crystal & space group & system & functional & near-Fermi-level density of states (DOS, window half-width ≈ 0.4 eV) [states/eV per atom] \\
\hline
Nb3TaTiMo2 & R-3m, No. 166 & SL with (m, n) = (2, 2) & r²SCAN+D3(BJ) & 1.000 \\